Computed values

compound & symmetry & theory & remark & energy of mixing ΔE$_{mix}$ (reference states: SrNbNO$_2$ and CaNbNO$_2$, both in space group P4mm) [meV per atom] \\
\hline
SrCaNb2N2O4 & I4mm & Hartree-Fock & doubtful: the cell and its end members may not have kept one structure & 1.568 \\